Computed values

cubic SrRuO3 [Pm-3m] by DFT-LDA (remark: not the ground state) -> net magnetization 0.23 μ_B/atom; vs experiment: SrRuO3 (perovskite): saturation moment per atom = 0.32 μB (approximate, ground state)
iron monosilicide [F-43m] by HSE -> net magnetization 1.22 μ_B/atom; vs experiment: FeSi (phase not stated): saturation moment per atom = 0.1 μB (5 K, disordered alloy, per Fe atom, magnetisation measurements)